Computed values

According to EAM (force field), Ta2WCo9 (P-3m1, No. 164) has a bulk modulus K of 215 GPa.
At the MACE-MPA-0 (machine-learned potential) level, Fe3Co2Ni3B4 (Cm) shows a bulk modulus K of 237 GPa.
At the Stillinger-Weber (force field) level, Zn7S2Te5 (R3m, No. 160) shows a bulk modulus K of 78 GPa.
At the HSE06 level, NbVIr6 (P-6m2, No. 187) shows a bulk modulus K of 362 GPa.
According to PET-OMat-S (machine-learned potential), Hf3ZrMo2Ge4 (Amm2, No. 38) has a bulk modulus K of 154 GPa.
According to PBEsol, Cd4SeTeS2 (Amm2, No. 38) has a bulk modulus K of 53 GPa.
According to r2SCAN, Rb8Na4Bi3As (Imm2, No. 44) has a bulk modulus K of 13 GPa.
At the LDA level, NiCu2Al (I-4m2) shows a bulk modulus K of 189 GPa.
At the PET-MAD-S 1.6 (machine-learned potential) level, NaMg2AlS4 (I-42m, No. 121) shows a bulk modulus K of 52 GPa.
According to SevenNet-0 (machine-learned potential), HfTiSi2 (C2, No. 5) has a bulk modulus K of 144 GPa.
According to r2SCAN, Mg3InO (Pm-3m, No. 221) has a bulk modulus K of 74 GPa.
According to BEEF-vdW, half-Heusler TiRhSb (F-43m, No. 216) has a bulk modulus K of 135 GPa.